Tl2Hg5Te8 [I-4m2, #119] / r2SCAN+rVV10 / formation enthalpy -0.15 eV/atom
La2MgCo2 [Cmmm] / r2SCAN / formation enthalpy -0.03 eV/atom
Zr15SiO32 [P1, #1] / r2SCAN / formation enthalpy -3.65 eV/atom
TaWO5 [C2/c, #15] / r2SCAN+U / formation enthalpy -2.63 eV/atom